DFT results

According to DFT-PBEsol, Ru substituting for Rh in RhCu2In (space group P4/mmm) (1 in 8) has a density of states within about 0.4 eV of the Fermi level of 0.340 states/eV per atom.
At the PBEsol+D3(BJ) level, a neutral vacant Al site in Al₂TeSe₄ (space group I4/m) (28-atom supercell, elemental reference states) (remark: doubtful: it includes the strain energy of another functional's geometry) shows a formation energy of 4.4 eV.